We ran r2SCAN on an ordered alloy with Ge on 1 of 8 Ga sites in GaAs (space group F-43m) (neutral Ga7GeAs8 cell of symmetry F-43m, in tension along [111], other stresses relaxed) (remark: on a k-mesh that may miss the band edges) and found that its calculated band gap (from the highest filled to the lowest empty level, so zero if the guest adds carriers, at 0% tensile strain) is 0.00 eV, its calculated band gap (from the highest filled to the lowest empty level, so zero if the guest adds carriers, at 1% tensile strain) is 0.00 eV, its calculated band gap (from the highest filled to the lowest empty level, so zero if the guest adds carriers, at 2.5% tensile strain) is 0.00 eV, its calculated band gap (from the highest filled to the lowest empty level, so zero if the guest adds carriers, at 5% tensile strain) is 0.00 eV, its calculated band gap (from the highest filled to the lowest empty level, so zero if the guest adds carriers, at 7.5% tensile strain) is 0.00 eV and its calculated band gap (from the highest filled to the lowest empty level, so zero if the guest adds carriers, at 10% tensile strain) is 0.00 eV.
We ran RPBE on rescaled r2SCAN geometries on a free-standing 0.87 nm diameter [0001] nanowire of WC (space group P-6m2) (16 atoms per repeat, as W8C8) and found that its density of states at the Fermi level is 0.614 states/(eV atom).
When one impact of a neutral 5 eV Ar atom on graphite(0001) (incident at 60° from the normal, on a line that passes 1.80 Å from C at the top and 0.95 Å from C at the top, slab at 0 K, depths below the host's highest atom, negative above it) is calculated with r2SCAN molecular dynamics (remark: the total energy wasn't well conserved; one trajectory, not a mean), the kinetic energy of the projectile (at 1.3 fs) is 5.03 eV, the kinetic energy of the projectile (at 15.6 fs) is 5.00 eV, the kinetic energy of the projectile (at 28.6 fs) is 4.84 eV, the kinetic energy of the projectile (at 41.6 fs) is 4.42 eV, the kinetic energy of the projectile (at 54.6 fs) is 3.93 eV and the kinetic energy of the projectile (at 57.2 fs) is 3.86 eV.
We ran r2SCAN+rVV10 on rutile TiO2 with 1 In for Ti and 1 interstitial Li in 8 formula units (lowest arrangement found, stress-free, space group P1) (remark: not checked against measurements) and found that its share of O in the valence band edge is 0.98, its share of Ti in the conduction band edge is 0.94 and its share of O in the conduction band edge is 0.05.
We ran RPBE//rev-vdW-DF2 on CHCHC(CC)CHCHCC* dissociation to CCHC(CC)CHCHCC* + H* at the (0001) surface of ruthenium and found that its activation barrier from the adsorbed reactant is 0.28 eV.
When an O atom (neighbours Ga at 1.92 Å (which has 3 O), Zn at 1.99 Å (4 O), Zn at 2.13 Å (4 O), In at 2.25 Å (4 O); 2.93 Å from the defect) at an O vacancy holding one H (charge 0; as H on metal; the missing O was bonded to 2 In and 1 Ga; nearest metals Ga at 1.7 Å, In at 2.6 Å, Ga at 2.9 Å, Zn at 3.2 Å and Ga at 3.5 Å) in low-density amorphous InGaZnO4 (5.53 g/cm³) is calculated with HSE06 on r2SCAN geometries (remark: a learned potential made the glass; it may ionize in a larger cell; this form is never the stable one in HSE06), the net s spin on the atom (in its PAW sphere) is 0.013 electrons and the net p spin on the atom (in its PAW sphere) is 0.058 electrons.
We ran HSE06 on B_Si in low quartz (SiO2) (charge 0, spin 1/2, about C1 symmetry, nucleus: Si with 4 O at 1.61 Å, 4.14 Å from the atom with the most spin) (remark: the isotropic part lacks core polarization) and found that its isotropic ²⁹Si hyperfine coupling a is -0.87 MHz and its axial ²⁹Si hyperfine coupling b (A∥ = a + 2b) is -0.34 MHz.
When the gas-phase dissociative ionization e⁻ + nPrOH → CH2CH2OH⁺ (rearranged) + CH3 + 2 e⁻ (parent molecule: 1-propanol) is calculated with B2GP-PLYP-D3(BJ)//ωB97X-D3(BJ) (remark: this method's mean absolute error is over its lab check's limit), the thermochemical threshold energy at 0 K is 10.06 eV.
We ran a collision-limit estimate on PBE0-D3(BJ) on the gas-phase reaction [Y(NCO)3]2 → 2 Y(NCO)3 (remark: not checked against measurements; the dimer is a loose pair) and found that its log10 of an upper bound on the high-pressure rate constant in s⁻¹ (200 °C) is -5.5, its log10 of an upper bound on the high-pressure rate constant in s⁻¹ (300 °C) is -1.3 and its log10 of an upper bound on the high-pressure rate constant in s⁻¹ (400 °C) is 1.7.
When SiH4 on the silicon-terminated (021) surface of C49-phase TiSi2 (lattice parameters a < c < b) is calculated with r2SCAN+rVV10//rev-vdW-DF2 (remark: the same calculation in rev-vdW-DF2 missed its lab check on binding energies), the harmonic free energy of adsorption at 10 Pa (200 °C) is 0.85 eV, the harmonic free energy of adsorption at 10 Pa (300 °C) is 1.06 eV and the harmonic free energy of adsorption at 10 Pa (400 °C) is 1.27 eV.
We ran rev-vdW-DF2//r2SCAN+rVV10 on the reaction H2O(g) → OH* + H* (dissociative adsorption; OH goes to the Si atom and H to the C atom) at an atom of a step's edge and a top atom bonded to it (bare C and bare Si) on H-covered 4H-SiC(0001) with bilayer steps, apart from the reacting sites (2.62 nm² cell) (remark: not checked against measurements) and found that its adsorption energy before reaction (negative if bound) is -1.12 eV and its reaction energy (from the separated reactants to the product) is -3.75 eV.
We ran r2SCAN with half a core hole on an O atom (neighbours Ga at 1.82 Å (which has 4 O), In at 2.19 Å (6 O), In at 2.31 Å (6 O), In at 2.41 Å (6 O)) in a-InGaO (In:Ga = 3:1) (defect-free, quenched sample 3, 1 eV broadening, energy scale calibrated to ZnO's measured peak) (remark: such values missed their lab check; a learned potential made the glass) and found that its onset of the O K-edge absorption (where the cross-section reaches 0.25 Mb) is 532.30 eV, its centroid of the O K-edge absorption (over 528 to 548 eV) is 538.34 eV, its peak energy of the O K-edge absorption (1st of 2 peaks) is 534.3 eV and its peak energy of the O K-edge absorption (2nd of 2 peaks) is 538.5 eV.
When polar orthorhombic (Pca21) ZrO2 with Al on 6.25% of the cation sites and compensating vacancies on 1.56% of the O sites (clamped to the polar phase's (001) plane at +1% biaxial strain, in its own lowest orientation, one quasi-random Zr30Al2O63 cell) is calculated with r2SCAN+rVV10, the volume per cation site is 33.93 Å³ and the mean in-plane stress (positive if tensile) is 2.5 GPa.
When HfCl4 adsorbed on a full inhibitor layer of butyltrihydroxysilane (bound by Si(nBu)(OH)3 + NH2* → SiC4H11O3* + NH3; 3.4 per nm²) on amorphous Si3N4 with 4.3 NH2 and 4.3 NH per nm² (1.16 nm² cell, gas at 10 Pa) is calculated with transition-state theory on rev-vdW-DF2//r2SCAN+rVV10 (remark: not checked against measurements; it binds more strongly between the inhibitors; one patch of a glass that a learned potential made; rates may be too high at low temperature; the slab has a lower form; with estimated vibrations), the log10 of the equilibrium fractional coverage by the intact molecule, ignoring reactions (250 °C) is -7.7.
When the vapor-phase ligand metathesis of BBr3 with Zn(C2H5)2 giving BBr2CH2CH3 and Zn(C2H5)Br is calculated with ωB97M-V//ωB97X-D3(BJ) (remark: not checked against measurements), the activation enthalpy at 298 K (from separated reactants, singlet path) is 6.8 kJ/mol.
We ran B2GP-PLYP-D3(BJ)//ωB97X-D3(BJ) on gaseous Ga(allyl)3 (name: tris(allyl)gallium) (remark: not checked against measurements) and found that its vertical ionization energy is 8.11 eV, its adiabatic ionization energy is 7.48 eV, its adiabatic electron affinity is 0.49 eV and its anion vertical detachment energy is 1.34 eV.